DFT results

CrRu<sub>3</sub>(001) (space group Pmmn, No. 59), 9.2 Å thin film
functional: r²SCAN+rVV10
density of states within about 0.2 eV of the Fermi level: 0.931 states/eV per atom